Formula & Case & Theory & Remark & Isotropic ²⁷Al hyperfine coupling a [MHz] & Axial ²⁷Al hyperfine coupling b (A∥ = a + 2b) [MHz] \\
\hline
wurtzite aluminum nitride & (Si$_\text{Al}$ + O$_\text{N}$) complex, charge -1, spin 1/2, about Cs symmetry, nucleus: Al with 4 N at 1.86 to 1.89 Å, 3.04 Å from the atom with the most spin, mean of 2 alike & r2SCAN on HSE06 geometries & the isotropic part lacks core polarization & 24.6 & 0.99 \\